compound & space group & system & functional & remark & result \\
\hline
beta-Ga2O3 & C2/m & S on O's site next to a vacancy of Ga, on the Ga site with 4 O neighbours at a mean 1.84 Å and the O site with 3 Ga neighbours at a mean 1.87 Å, net spin 1 μB at charge +2 and 0 μB at charge +1, in a metastable form at charge +1 & DD-r²SCAN + one-dimensional multiphonon theory with HSE06 coupling & it has rearranged away from the named sites; one charge is never the lowest (negative U); the same atoms are lower as another defect; from an extrapolated curve; near or past the s-wave limit, so it only shows fast capture; such values missed their lab check badly, and real capture can be far faster & electron-capture cross section of the +2 charge state at 300 K, direct multiphonon process 3e-12 cm² \\
InGaZnO4 & P2/m & F_i-Li_Zn pair, ordered cations, spin moment of 3 μB in the +1 charge state and 2 μB in the 0 charge state, with the 0 state in a metastable geometry & HISS + one-dimensional multiphonon theory with HSE06 coupling & the same atoms are lower as another defect; from an extrapolated curve; such values missed their lab check badly, and real capture can be far faster & direct MPE hole capture cross section at 300 K (initial charge 0) 2.6e-15 cm² \\